First-principles data

| Compound | Space group | Functional | Result |
|---|---|---|---|
| SnTiSe4 | C2/m, monoclinic | r2SCAN+rVV10 | E_exf 18.0 meV/Å^2; energy per atom required to isolate a layer from the bulk 73 meV atom⁻¹; monolayer DOS at EF 0.21 per eV per atom; VB–CB overlap (monolayer) 0.49 eV; monolayer work function 6.00 eV |
| LaSbOSe2 | P4/nmm, tetragonal | r2SCAN+rVV10 | E_exf 30.3 meV/Å^2; energy per atom required to isolate a layer from the bulk 50 meV atom⁻¹; ionization potential (IP) of the isolated layer 4.90 eV; single-layer electron affinity 4.77 eV |
| ZrHTeCl | R3m, rhombohedral | r2SCAN+rVV10 | E_exf 16.7 meV/Å^2; energy per atom required to isolate a layer from the bulk 48 meV atom⁻¹; E_exf (lower-energy stacking) 17.1 meV/Å^2; vacuum level difference between the two sides of the monolayer 0.61 eV |
| Ca2BrCl3 | R-3m | r2SCAN+rVV10 | E_exf 9.9 meV/Å^2; energy per atom required to isolate a layer from the bulk 49 meV atom⁻¹; ionization potential (IP) of the isolated layer 8.33 eV; single-layer electron affinity 2.34 eV |
| BiPbO2F | P3m1, trigonal | r2SCAN+rVV10 | E_exf 40.0 meV/Å^2; energy per atom required to isolate a layer from the bulk 108 meV atom⁻¹; exfoliation energy of the unrelaxed monolayer 81.7 meV/Å^2; vacuum level difference between the two sides of the monolayer 1.72 eV; layer thickness z_max − z_min from atomic coordinates 3.82 angstrom |
| SnMgTe2 | P3m1, trigonal | r2SCAN+rVV10 | E_exf 55.1 meV/Å^2; energy per atom required to isolate a layer from the bulk 242 meV atom⁻¹; exfoliation energy of the unrelaxed monolayer 67.1 meV/Å^2; vacuum level difference between the two sides of the monolayer 2.40 eV; layer thickness z_max − z_min from atomic coordinates 5.13 angstrom |
| GaIn2F5 | I4mm, tetragonal | r2SCAN+rVV10 | E_exf 26.3 meV/Å^2; energy per atom required to isolate a layer from the bulk 112 meV atom⁻¹; exfoliation energy of the unrelaxed monolayer 38.1 meV/Å^2; E_exf (lower-energy stacking) 29.2 meV/Å^2 |
| Cd(H2PO4)2·2H2O | P21/c | r2SCAN+rVV10 | E_exf 34.1 meV/Å^2; energy per atom required to isolate a layer from the bulk 75 meV atom⁻¹; exfoliation energy of the unrelaxed monolayer 61.8 meV/Å^2; ionization potential (IP) of the isolated layer 7.28 eV |
| C12H10Cl2Cu2N2 | P21/c, monoclinic | r2SCAN+rVV10 | E_exf 18.8 meV/Å^2; energy per atom required to isolate a layer from the bulk 36 meV atom⁻¹; ionization potential (IP) of the isolated layer 3.75 eV; single-layer electron affinity 3.37 eV; layer thickness z_max − z_min from atomic coordinates 4.35 angstrom |
| Nb3Se2 | I4/mmm | r2SCAN+rVV10 | E_exf 29.5 meV/Å^2; energy per atom required to isolate a layer from the bulk 68 meV atom⁻¹; monolayer DOS at EF 0.33 per eV per atom; monolayer work function 4.05 eV; layer thickness z_max − z_min from atomic coordinates 5.56 angstrom |
| GaSiAsSe | P3m1, trigonal | r2SCAN+rVV10 | E_exf 15.3 meV/Å^2; energy per atom required to isolate a layer from the bulk 46 meV atom⁻¹; E_exf (lower-energy stacking) 16.2 meV/Å^2; vacuum level difference between the two sides of the monolayer 0.23 eV |
| Sc2OCl3 | C2/m | r2SCAN+rVV10 | E_exf 15.8 meV/Å^2; energy per atom required to isolate a layer from the bulk 42 meV atom⁻¹; ionization potential (IP) of the isolated layer 4.37 eV; single-layer electron affinity 3.26 eV |